First-principles data

| formula | symmetry | theory | result |
|---|---|---|---|
| Zr2Rh5Pt | Pbam | r2SCAN meta-GGA | interband ε2 (0.5 eV) 18; interband ε2 (0.75 eV) 33; interband ε2 (1 eV) 53; interband ε2 (1.25 eV) 39; interband ε2 (1.5 eV) 31; interband ε2 (2 eV) 15 |
| tetragonal Rh-Pt compound Rh₅Pt₄ | I4/mmm | r2SCAN meta-GGA | interband ε2 (0.5 eV) 114; interband ε2 (0.75 eV) 73; interband ε2 (1 eV) 56; interband ε2 (1.25 eV) 46; interband ε2 (1.5 eV) 40; interband ε2 (2 eV) 26 |
| tetragonal GePd₃Sb₄Sr₂ | P4̄m2 | r2SCAN meta-GGA | interband ε2 (3 eV) 12; interband ε2 (5 eV) 7.4 |
| Y6Au2Al | Immm | r2SCAN meta-GGA | interband ε2 (3 eV) 8.8; interband ε2 (5 eV) 5.0 |
| trigonal CrSeTe | P3m1 | r2SCAN+rVV10 | interband ε2 (0.5 eV) 17; interband ε2 (0.75 eV) 12; interband ε2 (1 eV) 10; interband ε2 (1.25 eV) 14; interband ε2 (1.5 eV) 10; interband ε2 (2 eV) 6.3 |
| orthorhombic Mn-Co compound MnCo₂ | Cmcm | r2SCAN meta-GGA | interband ε2 (0.5 eV) 38; interband ε2 (0.75 eV) 32; interband ε2 (1 eV) 26; interband ε2 (1.25 eV) 27; interband ε2 (1.5 eV) 23; interband ε2 (2 eV) 21 |
| tetragonal Hf-Ir-Au compound Hf₄IrAu | P4/mmm | r2SCAN meta-GGA | interband ε2 (0.5 eV) 44; interband ε2 (0.75 eV) 47; interband ε2 (1 eV) 37; interband ε2 (1.25 eV) 25; interband ε2 (1.5 eV) 27; interband ε2 (2 eV) 20 |
| tetragonal B₂Ru₅SiW₂ | P4/mbm | r2SCAN meta-GGA | interband ε2 (3 eV) 22; interband ε2 (5 eV) 16 |
| cubic ordered BaTa₀.₅Nb₀.₅O₃ | Fm3̄m | r2SCAN meta-GGA | interband ε2 (0.5 eV) 14; interband ε2 (0.75 eV) 5.5; interband ε2 (1 eV) 1.8; interband ε2 (1.25 eV) 0.62; interband ε2 (1.5 eV) 0.33; interband ε2 (2 eV) 0.61 |
| rhombohedral La-Pd compound La₂Pd₁₇ | R3̄m | r2SCAN meta-GGA | interband ε2 (0.5 eV) 83; interband ε2 (0.75 eV) 63; interband ε2 (1 eV) 44; interband ε2 (1.25 eV) 33; interband ε2 (1.5 eV) 27; interband ε2 (2 eV) 19 |
| orthorhombic La-Ag-Ga compound La₃Ag₃Ga₈ | Immm | r2SCAN meta-GGA | interband ε2 (3 eV) 18; interband ε2 (5 eV) 6.4 |
| hexagonal Ga-Al compound GaAl₁₁ | P6/mmm | r2SCAN meta-GGA | interband ε2 (0.5 eV) 338; interband ε2 (0.75 eV) 188; interband ε2 (1 eV) 103; interband ε2 (1.25 eV) 54; interband ε2 (1.5 eV) 30; interband ε2 (2 eV) 13 |
| La2RhN3 | Immm | r2SCAN meta-GGA | interband ε2 (0.5 eV) 8.5; interband ε2 (0.75 eV) 5.5; interband ε2 (1 eV) 4.1; interband ε2 (1.25 eV) 4.9; interband ε2 (1.5 eV) 4.4; interband ε2 (2 eV) 4.8 |
| monoclinic Cu-Ag-Au-Zn compound Cu₂Ag₂AuZn₂ | C2/m | r2SCAN meta-GGA | interband ε2 (0.5 eV) 66; interband ε2 (0.75 eV) 47; interband ε2 (1 eV) 29; interband ε2 (1.25 eV) 13; interband ε2 (1.5 eV) 6.4; interband ε2 (2 eV) 2.6 |
| orthorhombic Y-Au-Ga compound Y₄Au₃Ga | Pmm2 | r2SCAN meta-GGA | interband ε2 (0.5 eV) 71; interband ε2 (0.75 eV) 45; interband ε2 (1 eV) 30; interband ε2 (1.25 eV) 30; interband ε2 (1.5 eV) 24; interband ε2 (2 eV) 14 |
| ZrTi2Ni9 | R3m | r2SCAN meta-GGA | interband ε2 (3 eV) 20; interband ε2 (5 eV) 8.2 |